When the (11-20) surface of WMo3Ru4 (P-6m2) (5.5 Å film) is calculated with r2SCAN, the surface energy γ is 2.84 J/m².